{"compound": "Cu", "space_group": "Fm-3m", "system": "cleavage along a (111) plane doped with Al at Cu sites, 18.09 Al per nm² or 1 per primitive cell of the plane, neutral cell, cut between atomic planes 2.06 Å apart", "method": "r²SCAN", "rigid separation energy in the large-separation limit [J/m2]": 2.524}